Computed values

Calculations on stishovite (SiO2) in P42/mnm with PBE+D3(BJ) yield an energy relative to the P213 phase of 1.41 meV/atom.
With GGA-PBEsol, we obtain for TaMoO₄ in Cmmm, No. 65 a N(E) within ~0.2 eV of EF of 0.534 states/eV per atom.
Calculations on NaLiO₄ in P2/m, No. 10 with GGA-PBEsol yield an E_form of -0.9 eV per atom.
Calculations on In₃As₂Sb in I4̄m2, No. 119 with GGA-PBEsol yield a volume of 30 Å3/atom.